hexagonal strontium hexagallate in P63/mmc, no. 194 by hybrid DFT (HSE06) -> minimum vertical separation between the two lowest conduction bands near the CBM (HSE06, up to 5 eV) 0.26 eV